DFT results

* Fd-3m Ge(100) on Fd-3m Si(100), fit 2: r2SCAN+rVV10 work of separation 2.92 J/m², interface dipole -0.13 eV
* ZrTiSn (P4/nmm, tetragonal): r²SCAN Curie temperature 126 K, mean field temperature 335 K, Curie Weiss temperature 335 K